Calculated properties

- YScF6 in Fm-3m: LDA bulk elastic modulus 95 GPa
- Ge3C in P3m1: LDA bulk elastic modulus 103 GPa
- Zn3Hg3Se2S4 in Cm: PET-MAD-S 1.6 (machine-learned potential) bulk elastic modulus 59 GPa
- Sr2MgAg in R3m: PBEsol bulk elastic modulus 19 GPa
- GeTaSi2C3Sn in Cm: PET-MAD-S 1.6 (machine-learned potential) bulk elastic modulus 144 GPa
- RbAuS2 in Pmmm: PBEsol bulk elastic modulus 27 GPa
- B5N4As in I-4: PBEsol bulk elastic modulus 293 GPa
- Cd2Zn2SeTe3 in R3m: PET-OMAD-S (machine-learned potential) bulk elastic modulus 46 GPa
- Gd2Co5IrPt4 in Immm: PBEsol bulk elastic modulus 175 GPa
- PbCd2Te3 in Cc: PBEsol bulk elastic modulus 20 GPa
- CaMgSe2 in R-3m: LDA bulk elastic modulus 63 GPa
- K2Na2SeTe in P4mm: PBEsol bulk elastic modulus 20 GPa
- KNa2N9 in C2/m: PBEsol bulk elastic modulus 22 GPa
- PtPdTe4 in P-3m1: PET-OMat-S (machine-learned potential) bulk elastic modulus 54 GPa
- BaPb2MgO in P4/mmm: PBEsol bulk elastic modulus 48 GPa
- HfNb4 in R-3m: HSE06 bulk elastic modulus 158 GPa